Calculated properties

* C2/m MgV2O6(001) on Cmcm InVO4(001): r2SCAN+rVV10 interface separation energy 0.990 J/m2, minimum atom–atom distance between film and substrate 1.73 Å, interface dipole potential -0.420 eV
* film of tetragonal InGaAs2(001) [zincblende (100)] on antiferroelectric PbZrO3(001): r2SCAN+rVV10 interface separation energy 1.21 J/m2, minimum atom–atom distance between film and substrate 1.88 Å, interface dipole potential 1.01 eV
* film of tetragonal AlGaAs2(100) [zincblende (110)] on orthorhombic Al2TiO5(010): r2SCAN+rVV10 interface separation energy 0.600 J/m2, minimum atom–atom distance between film and substrate 1.83 Å, interface dipole potential 0.0117 eV
* film of cubic BeSe(100) on hexagonal GaN(10-10), lattice match 2: r2SCAN+rVV10 interface separation energy 1.64 J/m2, minimum atom–atom distance between film and substrate 1.60 Å, interface dipole potential 0.393 eV
* film of orthorhombic MoO3(100) on monoclinic Zn3Mo2O9(001): r2SCAN+rVV10 interface separation energy 0.332 J/m2, minimum atom–atom distance between film and substrate 2.53 Å, interface dipole potential 0.313 eV
* film of rhombohedral RbLuS2(10-14) on tetragonal BaTiO3(210): r2SCAN+rVV10 interface separation energy 1.54 J/m2, minimum atom–atom distance between film and substrate 2.18 Å, interface dipole potential -0.106 eV
* film of cubic BaS(100) on cubic NaCl(100): r2SCAN+rVV10 interface separation energy 0.265 J/m2, minimum atom–atom distance between film and substrate 2.92 Å, interface dipole potential 0.234 eV
* Fm-3m Al(111) on P-3m1 MgCl2(0001): r2SCAN+rVV10 (remark: this method failed a lab check: work of separation) interface separation energy 0.224 J/m2
* film of orthorhombic SrCO3(001) on trigonal Sm2O2Se(01-11): r2SCAN+rVV10 interface separation energy 0.559 J/m2, minimum atom–atom distance between film and substrate 2.42 Å, interface dipole potential -1.71 eV
* film of fcc Cu(111) on cubic PrB6(111): r2SCAN+rVV10 interface separation energy 2.21 J/m2, minimum atom–atom distance between film and substrate 2.05 Å, V_CPD 0.860 eV
* Fm-3m LaS(100) on P-3m1 Ta2C(0001), fit 3: r2SCAN+rVV10 interface separation energy 2.09 J/m2, minimum atom–atom distance between film and substrate 2.60 Å, V_CPD -3.00 eV
* film of face-centered cubic Ac(100) on B1 LiF(100): r2SCAN+rVV10 (remark: this method failed a lab check: work of separation) interface separation energy 0.312 J/m2